## θ-Al2O3 (C2/m, no. 12), missing Al atom, charge +1, spin 1, on the Al site with 4 O at a mean 1.77 Å, about C1 symmetry, nucleus: O with 2 Al at 1.89 to 1.90 Å, with the most spin
DD-PBE0 on HSE06 geometries results
remark: the state is in doubt
isotropic ¹⁷O hyperfine coupling a: -26.5 MHz
axial ¹⁷O hyperfine coupling b (A∥ = a + 2b): -67.7 MHz
quadrupole coupling eQVzz/h of ¹⁷O: -15.8 MHz
net spin on the atom (in its Voronoi cell): 0.923 electrons

## amorphous In-Ga-Zn oxide (In:Ga:Zn = 3:2:1), In atom (neighbours O at 2.11, 2.12, 2.12 and 2.18 Å; nearest metal In at 3.17 Å; 3.79 Å from the defect) at an O vacancy holding one H (charge 0; as H on metal; the missing O was bonded to 1 In, 1 Ga and 1 Zn; nearest metals Zn at 1.9 Å, Ga at 1.9 Å, In at 2.2 Å, Ga at 3.3 Å and Ga at 3.8 Å)
LAK on r²SCAN geometries results
remark: not checked against measurements; a learned potential made the glass; the isotropic part lacks core polarization; this form is never the stable one in HSE06
isotropic ¹¹⁵In hyperfine coupling: 1793 MHz
principal ¹¹⁵In hyperfine value (smallest in size): 1734 MHz
principal ¹¹⁵In hyperfine value (middle in size): 1737 MHz
principal ¹¹⁵In hyperfine value (largest in size): 1908 MHz

## In-Ga-Zn oxide (amorphous, 3:1:1 metal atomic ratio), In atom (neighbours O at 2.06, 2.16 and 2.20 Å; H at 1.70 Å; nearest metal Zn at 3.02 Å; 1.7 Å from the defect) at an O vacancy holding two H (charge 0; as two H on metals; the missing O was bonded to 3 In and 1 Ga; nearest metals Ga at 1.8 Å, In at 2.3 Å, In at 2.7 Å, In at 2.7 Å and In at 3.4 Å)
r2SCAN meta-GGA results
remark: such values missed their lab check, which had only other elements; a learned potential made the glass
quadrupole coupling C_Q of ¹¹⁵In: -366 MHz
field-gradient asymmetry η: 0.27

## Ni at the Σ5 (310)[001] symmetric tilt grain boundary in fcc Rh, most stable site, one solute atom per 0.91 nm²
r2SCAN meta-GGA results
shortest Ni-Rh distance from the solute: 2.41 Å
Bader charge of the Ni solute: 0.21 e
Hirshfeld magnetic moment of the Ni solute: 0.66 μB
Voronoi volume of the Ni solute: 13.6 Å³

## NH adsorbed on Al/Sc-terminated Al3Sc(111)
rev-vdW-DF2 results
net Bader charge on the adsorbate: -1.56 e
work function change on adsorption (one adsorbate per 1.16 nm²): -0.22 eV
highest harmonic wavenumber of the adsorbate: 3374 cm-1

## OH⁻-mediated B–N bond scission in the SiBN model cluster B(OH)2-NHSiH3 in water, 3 further explicit waters, etchant at 1 mol/L, associative path
PBE0-D3(BJ)/SMD//B3LYP-D4 results
remark: this method missed its lab check
Gibbs energy barrier at 25 °C (largest rise from the reactants or any minimum reached first): 58.8 kJ/mol
log10 of the Eyring rate per bond in s⁻¹ (25 °C, 1 mol/L of etchant): 2.5

## β-Si3N4, O at an interstitial site next to H at an interstitial site, net spin 1 μB at charge 0 and 0 μB at charge -1, in a metastable form at charge 0
HISS results
remark: one charge is never the lowest (negative U); such barriers missed their lab check, and real ones can be far lower
Marcus capture barrier (electron capture at charge 0): 2.11 eV
Marcus capture barrier (hole capture at charge -1): 0.00 eV

## HBr-dosed m-ZrO2(-111), initially clean, at an uptake of 6.8 HBr nm⁻², reaction HBr(g) → HBr(surface, split or whole), 1.33 nm² cell
HSE06//r²SCAN+rVV10 results
remark: not checked against measurements; a rebuilt layer, which a real surface needn't reach
mean reaction energy (from zero up to this coverage): -1.13 eV
mean reaction energy (from 5.3 per nm² up to this coverage): -0.22 eV

## bare molybdenum(110) versus amorphous SiO2, OH coverage 4.1 nm⁻², initial uptake of Mo(CO)6 after the inhibitor bis(dimethylamino)dimethylsilane (100 Pa; a full layer wherever it stays), precursor at 10 Pa
transition-state theory on optB88-vdW//r²SCAN+rVV10 (no better than guessing on published processes) results
remark: r2SCAN+rVV10 missed its lab check on sticking probabilities; first steps on ideal surfaces, not a film's selectivity; one patch of a glass that a learned potential made; the slab has a lower form; this approach missed its lab check on selectivity; uptake on Mo(110) is rough; uptake on SiO2 may be too high
log10 of the uptake rate on Mo(110) over that on SiO2 (150 °C): 6.5
log10 of the uptake rate on Mo(110) over that on SiO2 (250 °C): 4.9
log10 of the uptake rate on Mo(110) over that on SiO2 (350 °C): 3.8

## TiTaN2 (I41/amd), Al migration by the vacancy mechanism, an ordered alloy, on N's site, paired with a vacancy of N
r2SCAN meta-GGA results
remark: not checked against measurements
solute-vacancy binding energy (positive if they attract): 0.43 eV

## ZnS (F-43m, no. 216), glide on (111) with slip vector 1/6[11-2], in the glide set
PBEsol on r²SCAN geometries results
remark: not checked against measurements
unstable stacking fault energy (relaxed only along the normal): 805 mJ/m²
fault energy after the whole slip (relaxed only along the normal): 12.7 mJ/m²

## P21/c-HfO2, clamped to the polar phase's (001) plane at -2% biaxial strain, in its own lowest orientation
HSE06 on r²SCAN+rVV10 geometries results
remark: not checked against measurements
energy relative to the polar Pca21 film: -56.7 meV per formula unit